First-principles data

At the r2SCAN+rVV10 level, a two-dimensional (2D) nanosheet of ScOCl (Pmmn, orthorhombic) (layer count 2) shows a cleavage energy of 0.21 J/m2.
At the LDA level, the (100) surface of Ag4Al5 (I4/mmm, tetragonal) (8.6-Å-thick slab) (remark: doubtful) shows a density of states within about 0.2 eV of the Fermi level of 0.324 states/eV per atom.
At the HSE level, the (11-20) surface of BaPdP (P-6m2) (8.3 Å film) shows a work function of 3.02 eV.
According to GGA-PBEsol, BeCu2Br4 (I-42m, tetragonal) (remark: without LO-TO splitting) has a highest zone-center phonon of 478 cm-1.